Simulation summary

When Ca4Mn3O12Zr (space group Amm2, no. 38) is calculated with PBE+U, the magnetic moment is 0.15 μB/atom. We ran HSE03 on Al6As2PSb3 (space group P3m1, no. 156) and found that its calculated smallest direct gap is 0.992 eV.